[r2SCAN+rVV10] SiMe2(NMe2)2 adsorbed on a free monolayer of h-BN, adsorbed as the whole molecule, 0.74 per square nanometre: nearest nonbonded approach of adsorbate H to surface B = 2.75 angstrom, largest Δr(Si–N) upon adsorption = 0.019 angstrom, largest Δr(C–H) upon adsorption = 0.012 angstrom